Crystal & Symmetry & Case & Method & Remark & Result \\
\hline
wolfram (W) & Im-3m & H substituting for W in an off-center position & r2SCAN meta-GGA & - & ΔV$_{rel}$, 216-site supercell -4.7 Å3; nearest defect atom–W distance 1.88 Å; displacement of the H defect atom from its site center 1.29 Å; QTAIM charge of the H defect atom -0.40 e \\
isolated neutral O–Pb atom pair & - & spin treatment: unrestricted, state: lowest found & scalar-relativistic r2SCAN & - & N↑ − N↓ at 0.5 Å separation 2; N↑ − N↓ at 0.6 Å separation 2; N↑ − N↓ at 0.7 Å separation 2; N↑ − N↓ at 0.8 Å separation 2; N↑ − N↓ at 0.9 Å separation 2; N↑ − N↓ at 1 Å separation 2 \\
beta-trisilicon tetranitride & P6$_3$/m & $\mathrm{V_{Si}}$ center, spin state with total moment 0 μB for defect charge -2 and 1 μB for defect charge -3 & HSE06 hybrid DFT & - & charge-state transition level (2−/3−) referenced to the VBM 3.04 eV; charge-state transition level (2−/3−) under the CBM 2.73 eV \\
bcc elemental tantalum & - & $\mathrm{Mn_{Ta}}$ center & DFT (PBEsol) & this method missed its lab check & elastic dipole P, with P$_{ij}$ = P δ$_{ij}$ (positive for expansion of the host) -9.3 eV \\
isolated neutral Ca–Sb atom pair & - & lowest-lying state found, measured from the free-atom dissociation limit & scalar-relativistic LDA & not checked against measurements & interaction energy at a separation of 2 Å 2.095 eV; interaction energy at a separation of 2.2 Å -0.092 eV; interaction energy at a separation of 2.4 Å -1.249 eV; interaction energy at a separation of 2.6 Å -1.815 eV \\
perovskite-phase SrHfO$_3$ & - & orthorhombic Pnma, fully relaxed, pseudocubic setting with a ≤ b ≤ c & DFT (PBEsol) & the same calculation in PBEsol on the r2SCAN+rVV10 structure missed its lab check & optical dielectric constant ε$_{opt}$ (E ∥ a) 4.42; ε$_∞$ (E ∥ b) 4.45; c-axis electronic dielectric constant 4.45 \\
aqueous-phase Si–O bond scission in the SiO$_2$ cluster model Si(OSiH$_3$)$_2$(OH)-OSiH$_3$ by HF in the presence of H$_3$PO$_4$ & - & associative mechanism, 3 additional explicit waters, preformed etchant complex at 1 mol/L & PBE0-D3(BJ)/SMD//B3LYP-D4 & this method missed its lab check & free energy of the pre-reaction complex with respect to the isolated reactants at 25 °C 28.1 kJ/mol; Gibbs free energy of the first transition state (Si-F bond formation) relative to the separated reactants at 25 °C 66.0 kJ/mol; free-energy difference at 25 °C (first intermediate, an adduct, minus separated reactants) 46.4 kJ/mol; ΔG(separated reactants → adduct Int2) at 25 °C 38.8 kJ/mol; relative Gibbs energy of TS3 (Si-O scission, 25 °C, separated reactants = 0) 43.8 kJ/mol; product-complex free energy at 25 °C, referenced to the free reactants 19.2 kJ/mol \\
the reaction Si3H8* + F* → SiH3SiH2SiH2* + HF* on Si-terminated C54-TiSi2(111) & - & - & r2SCAN+rVV10//rev-vdW-DF2 & the same calculation in rev-vdW-DF2 missed its lab check & activation barrier with respect to the separately adsorbed reactants 1.65 eV \\